1. gaseous WF5(NEtMe), name: (ethylmethylamido)pentafluorotungsten: ωB97X-D3(BJ) shortest center-to-ligand W-F distance 1.859 angstrom, longest center-to-ligand W–F distance 1.880 angstrom, W–N distance 1.908 angstrom, minimum bond angle θ(F–W–F) 88 degrees, maximum F-W-F angle 178 degrees, minimum F-W-N angle 91 degrees